alpha-cristobalite SiO$_{2}$, (100) surface, film thickness 5.0 Å / HSE06@PBE / ionization potential 9.93 eV; vs measured: SiO2 (amorphous): ionisation energy = 9.4 eV
Al$_{2}$NP (space group P3m1, No. 156), (11$\bar{2}$0) surface, film thickness 3.5 Å / HSE / CBM depth below vacuum 2.79 eV
AgCuSn (space group I4/mmm, No. 139), Zn$_\text{Sn}$ defect, x_Zn = 10% / r²SCAN / near-Fermi-level density of states (DOS, window half-width ≈ 0.4 eV) 0.307 states/eV per atom
HfWO$_{4}$ (space group Cmmm, No. 65), (010) surface, film thickness 13.9 Å / r²SCAN (remark: doubtful: it includes the strain energy of another functional's geometry) / E$_{surf}$ 1.03 J/m2
wurtzite AlAs (space group P63mc), Te substituting for As, 1 in 18 / r2SCAN+D3(BJ) / computed largest energy gap near the Fermi level 2.028 eV / computed HOMO-LUMO gap 0.000 eV; vs measured: undoped AlAs (F-43m): band gap = 2.16 eV (298 K)
Pb$_{3}$SnO$_{4}$ (space group Pm, No. 6), 2D form, 2 monolayers / PBE+D3(BJ) / cleaving energy 0.48 J/m2
monoclinic ZnWO$_{4}$ / GGA-PBE / ΔE$_{f}$ -1.91 eV per atom; vs measured: formation enthalpy = -2.12 eV/atom (298 K)
SnGeSe2 (space group P21/m), sheet, 2 layers / HSE06@PBE / computed minimum direct band gap 1.358 eV